Calculated properties

Task: estimate the RPBE result for Cl diffusion along the Σ5 (310)[001] symmetric tilt grain boundary in fcc Rh (remark: the same calculation in r2SCAN missed its lab check).
Answer: [13̄0] diffusion activation energy, migration plus any defect formation 1.35 eV